crystal & space group & case & method & result & lab value \\
\hline
(111) high-pressure cubic PdF2 surface & - & - & DFT (r2SCAN) & surface energy per unit area 0.8 J m-2 & - \\
Sc2HfB6 & R-3m & - & r2SCAN+rVV10 & crystal density 6.19 g/cm^3; energy above the convex hull of competing phases 5 meV per atom; cohesive energy per atom 6.87 eV/atom; DOS(E_F) 0.23 per eV per atom & - \\
tetragonal Al1 Au1 Sn1 Te4 & No. 82 & temperature: 600, bands: hse06, carriers: holes, doping: 19 & strained cells' levels (r2SCAN, without spin-orbit coupling) & valence-band deformation potential 2.5 eV & - \\
γ-SmB3O6 & - & temperature: 300 & Boltzmann equation in r2SCAN & κ_l,avg at T = 300 K (r²SCAN) 7.3 W/m-K; lowest directional κ_L at 300 K (r2SCAN, phonon BTE) 5.61 W/m-K; r2SCAN Boltzmann-transport lattice thermal conductivity anisotropy (highest/lowest direction) at 300 K 1.69; mean relative phonon linewidth at 300 K (BTE, r2SCAN) 0.87 %; off-diagonal fraction κ_OD/κ_L at 300 K (BTE, r2SCAN) 6.31 % & - \\
monoclinic Ir2 Ni2 Rh1 & No. 12 & wavelength: 633, thickness: 10 & r2SCAN+rVV10, from the optical spectrum & plasma frequency of the Drude term 4.38 eV & - \\
Heusler Co2FeGa & - & - & DFT (r2SCAN) & maximum local magnetic moment 2.95 μB; magnetization 1.32 T; magnitude of the spin polarisation of the Fermi-level density of states 6 %; energy advantage of parallel spin alignment over the best alternative arrangement 149 meV per magnetic atom & saturation moment per atom = 1.29 μB \\
triclinic Mg1 O5 Sn2 & No. 2 & - & hybrid DFT (HSE06) & computed energy band gap 3.8 eV & - \\
triclinic H4 O3 Zn1 & No. 1 & - & a learned potential, harmonic, on a structure that the potential relaxed and DFT didn't & minimum optical mode frequency at Γ from a machine-learning force field (MLFF, imaginary modes negative) 59 1/cm; ω_max(Γ) (MLIP, no LO-TO splitting) 3813 1/cm; lowest phonon frequency at cell-doubling wavevectors from a machine-learning potential (negative if imaginary) 34 1/cm; highest phonon wavenumber calculated with a machine-learning force field 3816 1/cm; ⟨ω_ph⟩ (ML potential) 1034 1/cm; upper edge divided by lower edge of the lowest-frequency gap in the phonon spectrum computed with a machine-learning force field (1 without a gap) 1.08 & - \\
rhombohedral Ni2 Si1 Sr1 & No. 166 & - & DFT (r2SCAN) & shear modulus 38 GPa; Young's modulus (Y) 100 GPa & - \\
rhombohedral Ga1 O3 Sc1 & No. 161 & - & DFT (r2SCAN) & shear modulus 83 GPa; Young's modulus (Y) 219 GPa & - \\
Cs2GeO3 & Cmce & temperature: 300 & Boltzmann equation in PET-MAD, on a structure that the potential relaxed and DFT didn't & mean phonon thermal conductivity κ_ph at 300 K from the Peierls-Boltzmann equation with a learned interatomic potential 0.89 W/m-K; largest principal value of the lattice thermal conductivity tensor at 300 K (machine learning interatomic potential, phonon BTE) 1.39 W/m-K; lowest directional lattice thermal conductivity at 300 K from the Boltzmann transport equation with a machine-learning interatomic potential 0.59 W/m-K; max/min LTC anisotropy at 300 K (MLIP-BTE) 2.35; orientation-averaged phonon thermal conductivity at 300 K excluding phonon-isotope scattering (BTE with MLIP force constants) 0.89 W/m-K; average fractional linewidth Γ/ω at T = 300 K from the phonon BTE with an ML potential 5.17 % & - \\
monoclinic Cd1 Rb1 Se3 Tl1 & No. 9 & - & r2SCAN+rVV10 & mean atomic volume 32 Å³ per atom & - \\